1. ordered ScOI0.25Br0.75 (#8): HSE06+D3(BJ) (remark: doubtful: the cell and its end members may not have kept one structure) ΔH_mix relative to ScOI (C2/m) and ScOBr (C2/m) 10.42 meV atom⁻¹
2. Pt5Au (#123), at 15 GPa: r2SCAN (remark: without LO-TO splitting) highest Γ-point phonon frequency 210 cm^-1
3. MgCu4Sn (F-43m): LDA (remark: without LO-TO splitting) highest Γ-point phonon frequency 355 cm^-1
4. LuAlWO6 (#149): PBEsol B0 172 GPa
5. HfS (P63/mmc): vdW-DF-cx density of states within about 0.2 eV of the Fermi energy 0.289 states/eV per atom, mean magnitude of the group velocity on the Fermi surface 5.109 10⁵ m/s
6. ZnGaAlS2O2 (#5): r2SCAN ΔEf -1.6 eV per atom
7. PdCd (#123): AM05 density of states within about 0.2 eV of the Fermi energy 0.243 states/eV per atom, mean magnitude of the group velocity on the Fermi surface 11.14 10⁵ m/s, direction-averaged ωp 7.054 eV, in-plane Drude plasma frequency 6.189 eV, Drude plasma energy ħω_p along the c axis 8.525 eV, direction-averaged ρλ 11.59 10⁻¹⁶ Ω m²
8. Ba2PtSe (P4/mmm): PET-MAD-S 1.6 (machine-learned potential) volume 35 Å^3/atom